DFT results

DFT (r2SCAN) run on Ta2Si [I4/mcm, No. 140], substitutional Ag impurity at the Ta site (Ag_{Ta}), 1 in 16 finished: length of lattice vector a = 6.178 Å, unit cell dimension c = 5.035 Å, ⟨dNN⟩ (dopant site, 15-fold coordination) = 3.028 Å, per-atom volume change ΔV/V0 = 0.052 %
DFT (r2SCAN) run on Mg2Ir5B2As [P4/mbm], Ga substituting for B, 1 in 12 (remark: doubtful) finished: energy of substitution = 1.54 eV
DFT (r2SCAN) run on Zr2MoGe2 [P4/mbm, No. 127], substitutional Ti impurity at the Zr site (Ti_{Zr}), 1 in 12 finished: N(E) within ~0.4 eV of EF = 0.357 states/eV per atom
vdW-DF run on La6GeTe5 [C2/m, No. 12] finished: N(E) within ~0.4 eV of EF = 0.613 states/eV per atom
DFT-PBEsol run on TiV2SnO [Cmcm, No. 63] finished: enthalpy of formation = -0.96 eV/atom
DFT-PBEsol run on TiNi4 [I4/m] finished: mean atomic volume = 11.2 Å³ per atom
HISS run on ScAu2Zn2Ga [P-3m1], (10-10) surface, 11.6 Å film finished: calculated band gap = 0.00 eV
DFT (r2SCAN) run on Au2Cu (001) [I4/mmm, No. 139], 11.0 Å film finished: surface energy = 0.83 J/m2
DFT (LDA) run on rutile HfO2 [P42/mnm], (001) surface, 9.6 Å film finished: VBM depth below vacuum = 6.29 eV
DFT (r2SCAN) run on Ti2TaCu6 [P6/mmm], (10-10) surface, 12.6 Å film finished: surface energy = 2.39 J/m2
DFT (r2SCAN) run on BiIn2GaS6 [P2_1/m, No. 11] finished: mean atomic volume = 23.9 Å³ per atom
PET-OMat-S (machine-learned potential) run on BaEu2Cu6Al3 [C2/m, No. 12] finished: vt (polycrystal) = 2.086 km s⁻¹, elastic-constant Debye temperature TD = 251.1 K
DFT (r2SCAN) run on CoSBr [C2/m, No. 12], freestanding sheet, 2 layers finished: VBM depth below vacuum = 5.95 eV
SevenNet-l3i5 (machine-learned potential) run on HfRhPdSn [F-43m, No. 216], neutral vacant Rh site (Va_{Rh}), 32-atom cell, from the pure elements finished: E_form = 1.02 eV
HISS run on BaZnAl3, (100) surface slab, about 13 Å thick, with Cd for the outermost Zn finished: calculated band gap = 0.00 eV
DFT (LDA) run on stannite Cu2ZnGeS4, substitutional Fe impurity at the Cu site (Fe_{Cu}), 1 in 10 finished: calculated energy gap between occupied and unoccupied states = 0.000 eV
DFT (r2SCAN) run on MgSnP (100) [P4/nmm, No. 129], 8.8 Å film finished: work function = 3.60 eV
DFT-PBEsol run on Sr6RhGa2 (10-10) [P-62m, No. 189], 22.9 Å film finished: N(E) within ~0.2 eV of EF = 0.779 states/eV per atom
DFT (r2SCAN) run on Nb3V5Pd [Imm2] finished: N(E) within ~0.4 eV of EF = 1.053 states/eV per atom, ΔH_mix relative to Nb8Pd (I4/mmm) and V8Pd (I4/mmm) = 53.74 meV/atom
hybrid DFT (HSE06) run on CaCO3-IIIb, neutral vacant O site (Va_{O}) (site 4 of 6), 40-atom cell, from the pure elements (remark: doubtful: it includes the strain energy of another functional's geometry) finished: E_form = 4.87 eV
hybrid DFT (HSE06) run on KScSeTe (11-20) [R3m, No. 160], 6.1 Å film finished: VBM depth below vacuum = 4.70 eV
PBEsol+DMFT run on YMnAu4, (110) surface slab, about 8 Å thick finished: maximum PM-phase persistent d-shell moment = 3.941 Bohr magnetons, max. d-shell μ_inst = 4.020 Bohr magnetons
optB86b-vdW run on LiAuH2 (11-20) [R-3m, No. 166], 4.7 Å film finished: EA = 3.51 eV
PET-MAD-S 1.6 (machine-learned potential) run on Y6PdIn2 [P-62m, No. 189], substitutional Lu impurity at the Y site (Lu_{Y}) (14-fold site), 1 in 18 finished: energy of substitution = 0.01 eV